First-principles data

1. clean (0001) surface of ruthenium, surface Ru atom (bonded to 9 Ru, and to C of the adsorbate; level with the adsorbate-free surface's top heavy atom; one of 2 alike) beside intact adsorbed CoCp2, coverage 0.99 per nm²: PBEsol ΔSCF on r²SCAN+rVV10 geometries (remark: its lab check passed, but had no case like this; may be in another magnetic state) BE(Ru 3d5/2) relative to the Fermi edge with single-line experimental calibration 279.61 eV, binding energy offset of the ruthenium 3d5/2 photoemission peak from the substrate's own peak -0.39 eV
2. polar Pca2₁ ZrO2 with cation-site fractions of 6.25% Ca and 12.5% Ta, stress-free, one quasi-random Zr26Ta4Ca2O64 cell, lowest unconstrained path found for polarization reversal in 32 formula units: r²SCAN+rVV10 (remark: not checked against measurements) ferroelectric switching barrier 23.5 meV per formula unit
3. CdTe, V_Cd–V_Cd, charge -2: r2SCAN (remark: such values missed their lab check, which had only other elements) Te 3d XPS binding energy shift from the pristine host (initial-state approximation, one atom 4.6 Å away from the defect center) -0.92 eV, Te 3d XPS binding energy shift from the pristine host (initial-state approximation, one atom 4.9 Å away from the defect center) -0.66 eV, ΔE_B(Cd 3d) relative to the perfect crystal (initial state, mean of 2 atoms 5.0 Å from the defect centre) -0.63 eV, ΔE_B(Cd 3d) relative to the perfect crystal (initial state, mean of 2 atoms 5.9 Å from the defect centre) -0.63 eV, ΔE_B(Cd 3d) relative to the perfect crystal (initial state, mean of 2 atoms 6.0 Å from the defect centre) -0.56 eV, Cd 3d XPS binding energy shift from the pristine host (initial-state approximation, one atom 6.8 Å away from the defect center) -0.57 eV
4. α-cristobalite SiO2(101) with 4.9 single silanols per nm², reaction Zn-O-H* + Zr(NMe2)4 → Zn-O-Zr(NMe2)3* + HNMe2 (next cycle's ligand exchange; following O-H* + ZnMe2 → O-ZnMe* + CH4 and then O-ZnMe* + H2O → O-Zn(OH)* + CH4; the grafted Zn is bonded to one O and one OH of the surface), 1.63 nm² cell: r²SCAN+rVV10 (remark: this method missed its lab check on barriers; a barrierless path may exist) intrinsic activation energy (adsorbed state to transition state) 0.31 eV, barrier height measured from the separated reactants -1.68 eV, activation barrier for the reverse reaction, starting from the adsorbed products 1.21 eV, overall energy barrier including desorption (largest rise from any state to a subsequent one) 1.32 eV
5. bare monoclinic HfO2(001), O atom (bonded to C and Al, and to Hf of the surface) of intact adsorbed AlMe2(OiPr), coverage 0.95 per nm²: PBEsol ΔSCF on r²SCAN+rVV10 geometries (remark: its lab check passed, but had no case like this; the surface is metastable, as it has a lower form; at best metastable, as a reacted form is lower; a bond of the surface opens) O 1s binding energy (referenced to the vacuum level of the adsorbate-free surface, calibrated to one measured line) 537.63 eV, binding energy offset of the oxygen 1s photoemission peak from the substrate's own peak 1.44 eV
6. reaction Ni(tmeda)Cl* → NiCl* + tmeda* on Al-terminated Ni2Al3(10-11), tmeda: tetramethylethylenediamine: optB88-vdW//rev-vdW-DF2 (remark: the same calculation in rev-vdW-DF2 missed its lab check; the saddle is mainly another motion than the bond's breaking) transition-state energy relative to the adsorbed reactant 0.60 eV
7. intergranular diffusion of C along the Σ5 (310)[001] symmetrical tilt boundary in fcc Au: r2SCAN (remark: this method missed its lab check) E_a along [001], with any defect formation energy included 0.56 eV, E_a along [1-30], with any defect formation energy included 0.64 eV, activation energy in the easiest direction minus the bulk value 0.04 eV, effective boundary activation energy with segregation, Q_gb + E_seg, minus the bulk activation energy (lowest-Q direction) -0.84 eV
8. amorphous indium gallium oxide with an atomic In:Ga ratio of 1:5, O atom (bonded to 1 In and 2 Ga; 3.89 Å from the defect) at interstitial H (charge -1; as a hydroxyl; nearest metals Ga at 2.6 Å, Ga at 2.7 Å, Ga at 2.8 Å, Ga at 2.9 Å and Ga at 3.0 Å): HSE06 on r²SCAN geometries (remark: such values missed their lab check; a learned potential made the glass; metals trap two of the electrons, and in HSE06 such forms are almost never as stable as charge +1; includes a lasting rearrangement of the glass) ¹⁷O quadrupolar coupling constant C_Q 5.94 MHz
9. (10-10) LaCl3 surface, reaction La(NH2)2* + Cl* + NH3(g) → La(NH2)3* + HCl(g) at a top La atom (originally bonded to 8 Cl), 1.96 nm² cell: HSE06-D3(BJ)//r²SCAN+rVV10 (remark: not checked against measurements; a state may be metastable) reaction energy of the ligand's uptake 1.82 eV
10. surface-hydroxylated bixbyite-structured In2O3(111) bearing 3.4 bridge-bonded OH per nm², N atom (in C8H25HfN4; bonded to 2 C and Hf, and to In of the surface) of reacted Hf(NMe2)4 (turned into C8H25HfN4 (with H from the slab, on In and O)), coverage 0.56 per nm²: PBEsol ΔSCF on r²SCAN+rVV10 geometries (remark: its lab check passed, but had no case like this; other products may be lower) N 1s binding energy (referenced to the vacuum level of the adsorbate-free surface, calibrated to one measured line) 402.26 eV
11. dissociation of adsorbed SiBr3CH3 into adsorbed SiBr2CH3 and Br on Si/Ti-terminated C54 TiSi2(131) (a < b < c setting): harmonic transition-state theory on optB88-vdW//rev-vdW-DF2 (remark: the same calculation in rev-vdW-DF2 missed its lab check on barriers) log10(k_1/s⁻¹), forward step, T = 200 °C 12.4, log10(k_1/s⁻¹), forward step, T = 300 °C 12.5, log10(k_1/s⁻¹), forward step, T = 400 °C 12.6, log10 k_b (s⁻¹ per site, unit coverages) at 300 °C -8.3, log10 of the reactive sticking coefficient at 300 °C 0.0
12. bare tetragonal SrTiO3(001), SrO-ended, ordered monolayer of the carboxylic acid C11H5F17O2 (R-COOH → RCOO* + H*, R = 1H,1H,2H,2H-perfluorodecyl, H* on a surface anion), 3.3 molecules per nm², 1 per cell: rev-vdW-DF2 (remark: this kind of calculation missed its lab check) z_max(molecules) − z_max(uncoated surface), excluding H atoms 13.1 Å
13. aqueous In–O hydrolysis (cluster: In(OH)2(H2O)-OIn(OH)2(H2O), model for: In2O3, reagent: H2O, assisting species: NH3), 3 further explicit waters, etchant at 1 mol/L, hydrolysis: ωB97M-V/SMD//B3LYP-D4 (remark: this method missed its lab check; includes the metal's uptake of water; the metal may hold too few waters; forms with a further bridge, which can be much lower, were left out) TS electronic energy relative to free reactants (In-O bond breaking) -93.9 kJ/mol
14. reaction Hf(CpH)(NH2)CpCl* → Hf(CpH)(NH2)(Cp)* + Cl* on Hf/N-terminated HfN(100): RPBE//rev-vdW-DF2 (remark: this method puts whole depositions too far uphill) ΔE_r (each adsorbed species calculated separately) -0.26 eV
15. hexagonal La2O3, clean (0001) surface, ordered monolayer of the sulfonic acid C6H6O3S (R-SO3H → RSO3* + H*, R = phenyl, H* on a surface anion): BEEF-vdW on rev-vdW-DF2 geometries (remark: not checked against measurements; a small difference, which magnifies errors; at one density or more, includes a rearrangement of the surface) energy change per molecule added on taking the packing density from 2.99 to 3.74 per nm² (negative if energy is released) -2.3 eV, energy change per molecule added on taking the packing density from 3.74 to 4.99 per nm² (negative if energy is released) 0.9 eV
16. Ge(001)-(2×1):Cl surface, apart from the reacting sites, reaction SiH3Cl(g) → SiH2Cl* + H* (dissociative adsorption) at the two atoms of one dimer (bare Ge and bare Ge), 2.56 nm² cell: transition-state theory on r²SCAN+rVV10 (remark: this method missed its lab check on barriers) lg(r/s⁻¹) per free surface site, gas → TS, 1 Torr, 300 °C 1.9, lg(r/s⁻¹) per free surface site, gas → TS, 1 Torr, 400 °C 1.9, lg(r/s⁻¹) per free surface site, gas → TS, 1 Torr, 500 °C 1.9, log10[k(300 °C)/s⁻¹], starting from the adsorbed state 7.8, log10[k(400 °C)/s⁻¹], starting from the adsorbed state 8.5, log10[k(500 °C)/s⁻¹], starting from the adsorbed state 9.0
17. (010) β-Ga2O3 hydroxylated to 5.8 bridging and 5.8 terminal OH/nm², Cl atom (in Cl5Si2; bonded to Si; one of 4 alike) of the adsorbed product of the step O-H* + Si2Cl6 → O-Si(SiCl3)Cl2* + HCl (SiCl3 = trichlorosilyl), coverage 0.73 per nm²: r²SCAN+rVV10 (remark: the product may have lower forms) d_Cl-Si 2.03 Å, z − z(top heavy atom of the adsorbate-free surface) 4.3 Å
18. Si, Al_Si–B_Si, net spin 1 μB at charge -1 and 0 μB at charge -2: HISS + one-dimensional multiphonon theory with HSE06 coupling (remark: the pair isn't bound at some charges; other routes probably dominate; such values missed their lab check badly, and real capture can be far faster) electron-capture cross section of the -1 charge state at room temperature, direct multiphonon process 8e-20 cm²
19. amorphous multicomponent oxide with In, Ga and Zn cations in a mole ratio of 2:1:3, In atom (bonded to 6 O; 3.81 Å from the defect) at an O vacancy (charge +2; the missing O was bonded to 3 In and 1 Zn; nearest metals In at 2.2 Å, Zn at 2.4 Å, In at 2.4 Å, In at 2.5 Å and Zn at 2.8 Å): r2SCAN (remark: not checked against measurements; a learned potential made the glass; without the cell's charged background, about 0.2 eV higher per unit of positive charge; with the core hole its sign may differ) ΔE_B(In 1s, initial state) with respect to the pristine-film In average 0.08 eV, In 1s binding energy shift in the initial-state approximation, relative to the same atom without the defect -0.04 eV
20. Nb_Si defect 3.5 Å beneath the Ni-terminated (100) surface of δ-Ni2Si, axes b < a < c: r²SCAN+rVV10 on rescaled rev-vdW-DF2 geometries (remark: the same calculation in rev-vdW-DF2 missed its lab check on pure metals; the clean slab may be magnetic; metastable, as a structure with a displaced host atom lies lower) Nb_Si defect formation energy with chemical potentials from solid Nb and solid Si 1.98 eV
21. clean (110)-oriented InSb surface, reaction Sb(CH3)3(g) → Sb(CH3)2* + CH3* (dissociative adsorption; Sb(CH3)2 goes to the Sb atom and CH3 to the In atom) at two bonded surface atoms (bare In and bare Sb), 1.80 nm² cell: RPBE//r²SCAN+rVV10 (remark: not checked against measurements) adsorption energy before reaction (negative if bound) -0.12 eV, energy of reaction, from isolated reactants to product 0.17 eV
22. GaN, Sc_Ga–Si_Ga, charge +1, C1 symmetry, local vibrational mode: the 3rd highest of 7, mainly a stretch of N-Si: r2SCAN (remark: may lie within the host's longitudinal optical band) change in harmonic wavenumber when the defect's silicon-28 atom is replaced by silicon-30 -3.7 cm-1, harmonic ¹⁴N → ¹⁵N isotope shift for an N atom 1.78 Å from the defect Si atom -14.1 cm-1
23. missing O atom with H added, near the boundary of amorphous Al2O3 on amorphous InGa3Zn2O8, 2.0 Å into the amorphous Al2O3 from interface 1: r2SCAN (remark: one site in one model; the defect moves or rebonds away from this site; an unsure charge correction; a lower structure may be missing; the passivant doesn't stay bonded at the defect; includes a wider rearrangement of the stack; not checked against measurements) energy to release H to an interstitial site 4.1 Å into amorphous Al2O3, Fermi level at the VBM of amorphous InGa3Zn2O8 0.39 eV, binding energy of H relative to interstitial H at 4.1 Å into the amorphous Al2O3, positive for bound, E_F at the a-InGa3Zn2O8 CBM 0.39 eV
24. reaction in water in which the HO2⁻ anion oxidizes the Si–H bond of SiH(OH)2-H, 3 further explicit waters, etchant at 1 mol/L, multistep oxidation: ωB97M-V/C-PCM//B3LYP-D4 (remark: this method missed its lab check) Gibbs free energy of association of the separated reactants into the reactant complex at 25 °C -19.3 kJ/mol, free energy of the Si–O bond-forming transition state TS1 relative to the isolated reactants at 25 °C 12.9 kJ/mol, free energy of the adduct intermediate relative to the isolated reactants at 25 °C -8.6 kJ/mol, G_rel of the product complex (25 °C, reference: infinitely separated reactants) -455.2 kJ/mol